Within HSE06 hybrid DFT, Ta$_6$BSi$_2$ [P$\bar{6}$2m] is found to have a calculated band gap of 0.00 eV. PbGe$_5$ [P$\bar{4}$m2] was studied in HSE06 hybrid DFT, where its volume equals 25.7 Å³ per atom.